{"compound": "free-standing Hf0.5Zr0.5O2 slab (parent phase: monoclinic P21/c, orientation: (001), cation layers: 2)", "system": "Hf and Zr on alternating planes, each surface covered with 2 H2O per 27 Å² cell", "method": "r2SCAN+rVV10", "remark": "not checked against measurements", "mid-film cation–anion polar displacement (in-plane magnitude) [Å]": 0.029, "unsigned cation–anion polar displacement along the film normal at mid-thickness [Å]": 0.011}